Calculated properties

sapphire (Al₂O₃), Hg_{Al} defect, q = +1, S = 1, approximate C3 symmetry | hybrid DFT (HSE06) | total spin population on the Al atoms: -0.02 electrons | total spin population on the Hg atoms: 0.42 electrons | total spin population on the O atoms: 1.60 electrons
adsorbed SiHI₂ on the Si-terminated (111) surface of C54-phase TiSi₂ at a N(CH₃)₂ precoverage of 3.7 nm⁻², slab area 1.36 × 10⁻¹⁴ cm² per cell | rev-vdW-DF2 (remark: the layer rearranges into a higher form than its reference, and a lower one may exist) | nearest-neighbour Si_ads–Ti_surf distance: 2.56 Å | shortest bond between an Si atom of the adsorbate and an Si atom of the surface: 2.76 Å | maximum I-Si bond length within the adsorbate: 2.71 Å | Si–H bond length in the adsorbate: 1.50 Å
CHCC* on Al/Ru-terminated RuAl(110) | optB88-vdW//rev-vdW-DF2 (remark: the same calculation in rev-vdW-DF2 missed its lab check) | E_f (vs. CH₄(g), H₂(g)): 4.03 eV
ordered GeSe₀.₂₅S₀.₇₅ (P1̄), Cᵢ defect, ordered alloy | hybrid DFT (HSE06) (remark: a lower state may be missing; this method missed its lab check) | trap level E_t − E_v (0/2−): 0.63 eV | trap depth E_c − E_t (0/2−): 1.01 eV
Ga1 P1, As_{Ga} defect, charge -1, spin 1/2, about C3v symmetry, nucleus: P with 4 Ga at 2.36 Å, 5.91 Å from the atom with the most spin, mean of 6 alike | r2SCAN on HSE06 geometries (remark: the isotropic part lacks core polarization) | ³¹P isotropic hyperfine interaction a_iso: 21.8 MHz | dipolar ³¹P hyperfine coupling T (A∥ = A_iso + 2T): 1.29 MHz
oxygen vacancy in amorphous Ga–Zn–O (Ga:Zn = 5:1), realization no. 5 of the 174-atom cell, electron chemical potential at the CBM, atomic reference ½O₂ | DD-PBE0 (remark: a learned potential made the glass; not checked against measurements; corrected for the glass's own relaxation) | E_form,min + E_mig (long-range), charge +2: 5.94 eV
reaction Mo(CH2CHCH2)Cp(CO)2* → Mo(CH2CHCH2)(CO)2* + (Cp)* on Mo(321) precovered with 6.6 CO per nm², slab area 1.67 × 10⁻¹⁴ cm² per cell | harmonic transition-state theory on RPBE//rev-vdW-DF2 (remark: an adsorbate's ring lies on the surface, and has nearly left its metal; the barrier may be far too high, as the path may not begin at the reactant's lowest pose; the path may rise further; only an estimate, as no saddle converged; may be too fast, as any rise to the separated fragments isn't counted) | log10 of the forward rate constant in s⁻¹ at 200 °C: -19.9 | log10 of the forward rate constant in s⁻¹ at 300 °C: -13.9 | log10 of the forward rate constant in s⁻¹ at 400 °C: -9.7
otherwise clean Ge(001)-2×1 at ε∥ = −3.0%, reaction PH2* → PH* + H* (decomposition of an adsorbed fragment; the group's H moves to a surface Ge atom that is two bonds from its site, and its P atom bonds to a surface Ge atom that is two bonds from its site) at the two atoms of one dimer (Ge-PH2 and Ge-H), slab model with a 2.41 nm² lateral cell | rev-vdW-DF2//r2SCAN+rVV10 (remark: not checked against measurements) | reaction energy ΔE: 0.44 eV | ΔE_rxn, product at the best site found: 0.04 eV